Calculated properties

crystal  case  method  remark  highest-frequency Γ mode without LO–TO splitting [1/cm]
cotunnite-type PbBr2  at 6 GPa  r²SCAN  without LO-TO splitting  164